DFT results

- Zn3HgCd2Se6 in #156: PBE+D3(BJ) calculated band gap E_g 0.23 eV
- Nb3CN2 in #12, under uniaxial strain of +3.6% in the [001] direction, other dimensions fixed: r²SCAN mean nearest-neighbour distance 2.208 Å, d_min(C–first shell) 2.193 Å, longest C–X distance (X = first-shell neighbor) 2.224 Å
- WMo3S8 in P-6m2, +1% biaxial strain in the (0001) plane: PBE+D3(BJ) a-axis lattice constant 3.182 Å, c-axis length 24.12 Å, theoretical density 5.716 g/cm^3, mean nearest-neighbour distance 2.408 Å, d_min(Mo–first shell) 2.407 Å, longest Mo–X distance (X = first-shell neighbor) 2.407 Å
- Ba2MnSnO6 in P-3m1, +1% uniaxial strain along [0001], other dimensions held: MACE-MPA-0 (machine-learned potential) strain energy 0.937 meV per atom, uniaxial stress σ (positive in tension) 1.884 GPa
- CaF2-type cobalt disilicide: MACE-MPA-0 (machine-learned potential) modulus of rigidity (Hill average) 72.92 GPa, VRH Young's modulus 194.3 GPa, elastic stiffness constant C11 240.9 GPa, elastic stiffness constant C12 169.9 GPa, elastic stiffness constant C44 117.6 GPa [experiment: Young's modulus = 160 GPa, C11 = 225 GPa (single crystal, 298 K, ultrasonic), C12 = 138 GPa (single crystal, 298 K, ultrasonic), C44 = 84 GPa (single crystal, 298 K, ultrasonic)]
- ordered Sn0.125Ge0.125Si0.75 in #111, 0.5 GPa: GW (G0W0@PBE) calculated band gap E_g 0.54 eV
- GaLiAsCl in #24: PBE (remark: doubtful) longest Ga–X distance (X = first-shell neighbor) 2.665 Å
- LaCuOSe (lanthanum copper oxyselenide) in #129, -0.5% (110) biaxial strain: AM05 CBM effective mass 0.62 m_e
- Ge7Sn in Cm: MACE-MPA-0 (machine-learned potential) bulk modulus B 67 GPa
- BiTaP2O10 in #6: PBEsol (remark: doubtful) density of states within about 0.4 eV of the Fermi energy 0.378 states/eV per atom
- HfSi2N4 in #11: PBE CBM effective mass 0.96 m_e
- Cu3Se2Te in #156, +2% biaxial strain parallel to (0001), zero out-of-plane strain: PET-OMAD-S (machine-learned potential) strain energy 7.200 meV per atom, mean in-plane stress σ_∥ (positive = tensile) 2.725 GPa
- TiSi2C3 in #156, -1.5% (0001) biaxial strain: LDA (remark: doubtful) hole eff. mass (directional harmonic avg.) 0.730 m_e
- NbNa3O8 in #121: WC (remark: doubtful: it includes the strain energy of another functional's geometry) E_f -1.38 eV per atom
- ordered Hf0.25Zr0.5Ti0.25N in #8: PBE volume per atom 11.4 Å³ per atom
- vacancy-ordered double perovskite cesium tellurium chloride: PBEsol hole eff. mass (directional harmonic avg.) 2.099 m_e